Calculated properties

MgRh2Zn2, (100) film, about 14 Å thick (on the ordered crystal's own axes), with Al for the outermost Zn; vdW-DF3-opt1; mean density of states in a window of roughly ±0.2 eV centred on EF: 0.366 states/eV per atom
(110) HfZrMoZn surface (F4̄3m, cubic), 7.0 Å thick film; PBEsol; mean density of states in a window of roughly ±0.2 eV centred on EF: 1.132 states/eV per atom
(110) Li₂Ta₃N₅ surface (C2/m, monoclinic), 7.7 Å thick film; PBEsol; surface energy σ: 1.51 J/m²
Nb10Ga6C (P-31m), V substituting for Nb (site 1 of 3), 1 in 30; PBEsol; mean density of states in a window of roughly ±0.4 eV centred on EF: 0.576 states/eV per atom
(001) IrAl₂ surface (Cmcm, orthorhombic), 7.1 Å thick film; r2SCAN; electron work function: 4.43 eV
(112̄0) Ag₆Cu surface (R3̄, rhombohedral), 11.2 Å thick film; r2SCAN; electron work function: 4.16 eV
(101̄0) LiGaPb₂O₆ surface (P3̄1m, trigonal), 18.7 Å thick film; PBEsol; E_vac − E_VBM: 6.39 eV
MgIn₂VO₆ (R3, rhombohedral), neutral Mg-site vacancy, 40-atom supercell, elemental reference states; r2SCAN (remark: doubtful: the run may have ended in a false, metastable or unconverged electronic or spin state); defect formation energy: 4.83 eV
MnSn₄Te₅ (I4, tetragonal), neutral Cu interstitial, 30-atom supercell, elemental reference states; PET-OMat-S (machine-learned potential) (remark: not the ground state); defect formation energy: 0.84 eV
(110) BaSrAgBi surface (F4̄3m, cubic), 11.5 Å thick film; r2SCAN; EA: 2.70 eV
Hf₂Co₃Si₄ (P2₁/c, monoclinic), neutral Hf-site vacancy, 36-atom simulation cell; HSE06; mean density of states in a window of roughly ±0.4 eV centred on EF: 0.311 states/eV per atom
(110) Ba₂YMoO₆ surface (Fm3̄m, cubic), 11.8 Å thick film; r2SCAN; ⟨dNN⟩: 2.141 Å; vertical distance between the film's topmost and bottommost nuclei: 11.23 Å; shortest nearest-neighbor distance: 1.782 Å
LaGe₅ (Immm, orthorhombic), Sn atom occupying a Ge lattice site (10-fold site), 1 out of 20; vdW-DF3-opt2 (remark: doubtful: it includes the strain energy of another functional's geometry); energy of substitution: -0.02 eV
(0001) Rh₂NiAl₄ surface (R3̄m, rhombohedral), 13.3 Å thick film; HSE06 (remark: doubtful: it includes the strain energy of another functional's geometry); surface energy σ: 1.62 J/m²
Hf₃ZrO (Pm3̄m, cubic), N atom occupying an O lattice site, 1 out of 8; PBEsol; mean density of states in a window of roughly ±0.4 eV centred on EF: 0.746 states/eV per atom
Cr3Si-type V₃Pt, Cu atom occupying a Pt lattice site, 1 out of 8; LDA; mean density of states in a window of roughly ±0.4 eV centred on EF: 1.246 states/eV per atom